First-principles data

formula; system; method; remark; isotropic ¹¹⁵In hyperfine coupling [MHz]; principal ¹¹⁵In hyperfine value (smallest in size) [MHz]; principal ¹¹⁵In hyperfine value (middle in size) [MHz]; principal ¹¹⁵In hyperfine value (largest in size) [MHz]
amorphous InGaZnO4 of low density (5.24 g/cm³); "In atom (neighbours O at 2.05, 2.10, 2.11, 2.13 and 2.14 Å; nearest metal In at 3.19 Å; 3.24 Å from the defect) at interstitial H (charge 0; as H on metal; nearest metals Zn at 1.8 Å, Ga at 3.1 Å, Zn at 3.2 Å, In at 3.2 Å and In at 3.3 Å)"; LAK on r²SCAN geometries; "a learned potential made the glass; the isotropic part lacks core polarization; this form is never the stable one in HSE06"; -43.5; -41.5; -42.9; -46.2
amorphous indium gallium zinc oxide with an atomic ratio of In:Ga:Zn = 3:1:1; "In atom (neighbours O at 2.06, 2.09, 2.14, 2.21 and 2.35 Å; nearest metal Ga at 2.92 Å; 2.71 Å from the defect) at an O vacancy (charge +1; the missing O was bonded to 3 In and 1 Zn; nearest metals In at 2.1 Å, In at 2.3 Å, Zn at 2.6 Å, In at 2.7 Å and Zn at 2.9 Å)"; r²SCAN; "not checked against measurements; a learned potential made the glass; it may ionize in a larger cell; this method's Ga and In couplings were 30 to 70% too small in two measured radicals; the isotropic part lacks core polarization; this form is never the stable one in HSE06"; 237; 235; 236; 242
amorphous In-Zn oxide (In:Zn = 5:1); "In atom (neighbours O at 2.03, 2.09, 2.13, 2.16 and 2.23 Å; H at 2.03 Å; nearest metal In at 3.17 Å; 2.03 Å from the defect) at interstitial H (charge 0; as H on metal; nearest metals In at 2.0 Å, In at 2.1 Å, Zn at 3.1 Å, In at 3.2 Å and In at 3.5 Å)"; LAK on r²SCAN geometries; "a learned potential made the glass; the structure isn't a minimum in HSE06; the isotropic part lacks core polarization; this form is never the stable one in HSE06"; -315; -296; -322; -326
amorphous indium gallium zinc oxide with an atomic ratio of In:Ga:Zn = 10:1:1; "In atom (neighbours O at 2.08, 2.08, 2.09, 2.20 and 2.21 Å; nearest metal Zn at 3.02 Å; 4.16 Å from the defect) at an O vacancy (charge +1; the missing O was bonded to 2 Ga and 1 Zn; nearest metals Ga at 1.8 Å, Ga at 1.9 Å, Zn at 2.1 Å, Ga at 3.2 Å and In at 3.5 Å)"; r²SCAN; "not checked against measurements; a learned potential made the glass; it may ionize in a larger cell; this method's Ga and In couplings were 30 to 70% too small in two measured radicals; the isotropic part lacks core polarization; this form is never the stable one in HSE06"; 164; 159; 159; 172
amorphous indium gallium zinc oxide with an atomic ratio of In:Ga:Zn = 2:3:1; "In atom (neighbours O at 2.07, 2.08, 2.11, 2.14 and 2.19 Å; nearest metal Ga at 3.14 Å; 5.97 Å from the defect) at an O vacancy holding one H (charge 0; as H on metal; the missing O was bonded to 1 In and 2 Ga; nearest metals In at 2.0 Å, Zn at 2.2 Å, In at 3.1 Å, Ga at 3.2 Å and Ga at 3.2 Å)"; r²SCAN; "not checked against measurements; a learned potential made the glass; this method's Ga and In couplings were 30 to 70% too small in two measured radicals; the isotropic part lacks core polarization; this form is never the stable one in HSE06"; 44.5; 43.4; 44.3; 45.7
amorphous indium gallium zinc oxide with an atomic ratio of In:Ga:Zn = 3:1:2; "In atom (neighbours O at 2.07, 2.09, 2.09, 2.30 and 2.37 Å; nearest metal Zn at 2.87 Å; 4.83 Å from the defect) at an O vacancy (charge +1; the missing O was bonded to 3 In and 1 Zn; nearest metals Zn at 1.7 Å, In at 2.1 Å, In at 2.4 Å, In at 2.7 Å and In at 3.4 Å)"; HSE06 on r²SCAN geometries; "not checked against measurements; a learned potential made the glass; it may ionize in a larger cell; this method's Ga and In couplings were 30 to 70% too small in two measured radicals; the isotropic part lacks core polarization; this form is never the stable one in HSE06"; 141; 139; 140; 143
amorphous indium gallium zinc oxide with an atomic ratio of In:Ga:Zn = 1:2:1; "In atom (neighbours O at 2.11, 2.19, 2.19, 2.26, 2.29 and 2.35 Å; nearest metal Ga at 3.12 Å; 4.2 Å from the defect) at an O vacancy holding one H (charge 0; as H on metal; the missing O was bonded to 1 In and 2 Ga; nearest metals In at 1.7 Å, Ga at 1.8 Å, In at 2.7 Å, Ga at 2.8 Å and Ga at 3.3 Å)"; r²SCAN; "not checked against measurements; a learned potential made the glass; it may ionize in a larger cell; this method's Ga and In couplings were 30 to 70% too small in two measured radicals; the isotropic part lacks core polarization; this form is never the stable one in HSE06"; 165; 162; 162; 170
amorphous In-Ga-Zn oxide (In:Ga:Zn = 4:1:1); "In atom (neighbours O at 2.11, 2.14, 2.17, 2.26, 2.28 and 2.61 Å; nearest metal In at 3.22 Å; 4.19 Å from the defect) at an O vacancy (charge +1; the missing O was bonded to 4 In; nearest metals In at 2.2 Å, In at 2.2 Å, In at 2.3 Å, In at 2.7 Å and In at 3.8 Å)"; r²SCAN; "not checked against measurements; a learned potential made the glass; it may ionize in a larger cell; this method's Ga and In couplings were 30 to 70% too small in two measured radicals; the isotropic part lacks core polarization; this form is never the stable one in HSE06"; 205; 204; 204; 208
amorphous indium gallium zinc oxide with an atomic ratio of In:Ga:Zn = 2:1:2; "In atom (neighbours O at 2.08, 2.09, 2.11, 2.28 and 2.31 Å; nearest metal Ga at 3.06 Å; 3.32 Å from the defect) at interstitial H (charge 0; as H on metal; nearest metals Zn at 1.7 Å, Zn at 2.8 Å, Ga at 2.9 Å, In at 3.2 Å and In at 3.3 Å)"; HSE06 on r²SCAN geometries; "a learned potential made the glass; the structure isn't a minimum in HSE06; this method's Ga and In couplings were 30 to 70% too small in two measured radicals; the isotropic part lacks core polarization; this form is never the stable one in HSE06"; -17.1; -16.9; -17.1; -17.3
amorphous indium gallium zinc oxide with an atomic ratio of In:Ga:Zn = 2:1:1; "In atom (neighbours O at 2.13, 2.16, 2.16, 2.19, 2.22 and 2.27 Å; nearest metal In at 3.08 Å; 3.82 Å from the defect) at an O vacancy (charge +1; the missing O was bonded to 2 In and 2 Zn; nearest metals Zn at 2.2 Å, In at 2.2 Å, In at 2.3 Å, Zn at 2.5 Å and Zn at 3.5 Å)"; r²SCAN; "not checked against measurements; a learned potential made the glass; it may ionize in a larger cell; this method's Ga and In couplings were 30 to 70% too small in two measured radicals; the isotropic part lacks core polarization; this form is never the stable one in HSE06"; 103; 102; 103; 103
indium zinc oxide (amorphous, 1 In per 2 Zn); "In atom (neighbours O at 2.05, 2.13, 2.16, 2.19 and 2.22 Å; nearest metal Zn at 3.05 Å; 3.3 Å from the defect) at interstitial H (charge 0; as H on metal; nearest metals Zn at 1.7 Å, In at 2.2 Å, Zn at 2.3 Å, Zn at 2.7 Å and In at 3.2 Å)"; r²SCAN; "a learned potential made the glass; the structure isn't a minimum in HSE06; this method's Ga and In couplings were 30 to 70% too small in two measured radicals; the isotropic part lacks core polarization; this form is never the stable one in HSE06"; -30.8; -29.6; -30.9; -32.1
indium gallium oxide (amorphous, 2 In per 1 Ga); "In atom (neighbours O at 2.07, 2.11, 2.23, 2.26 and 2.30 Å; nearest metal Ga at 3.14 Å; 4.44 Å from the defect) at an O vacancy (charge +1; the missing O was bonded to 1 In and 2 Ga; nearest metals Ga at 2.0 Å, In at 2.1 Å, Ga at 2.6 Å, Ga at 2.9 Å and In at 3.6 Å)"; HSE06 on r²SCAN geometries; "not checked against measurements; a learned potential made the glass; the structure isn't a minimum in HSE06; it may ionize in a larger cell; this method's Ga and In couplings were 30 to 70% too small in two measured radicals; the isotropic part lacks core polarization; this form is never the stable one in HSE06"; 463; 457; 458; 473